[rVV10] ZrHf2Ba3O9 (Cmmm, no. 65): theoretical minimum direct band gap = 3.676 eV
[r2SCANh] Y2In2GaN5 (R-3m), -2.25% biaxial strain in the (10-10) plane, other dimensions held: theoretical minimum direct band gap = 2.805 eV, strain energy = 18.80 meV atom⁻¹, mean biaxial stress (tension positive) = -11.20 GPa
[HSE06] ordered TaW0.5Mo1.5 (Amm2, no. 38) (remark: doubtful: it includes the strain energy of another functional's geometry): ΔEf = -0.1 eV per atom
[r²SCAN] AlScB4 (Pmmm, no. 47): volume = 9 Å³/atom
[PBEsol] ordered Mg0.25Cd0.25Zn0.5S (Cm, no. 8): bulk modulus K = 68 GPa
[HSE06+D3(BJ)] PtZrS3Te (P3m1, no. 156): ΔEf = -1.1 eV per atom
[r²SCAN] alpha-V2Zn2O7, [010]–[100] shear strain: +2.25%: lowest ω_opt(Γ) (< 0 if imaginary) = 73.28 cm-1, mean electronic dielectric constant ε∞ = 4.149, direction-averaged n(0) = 2.037
[r2SCAN+D3(BJ)] ZrBa6O8 (Fm-3m, no. 225): volume = 21 Å³/atom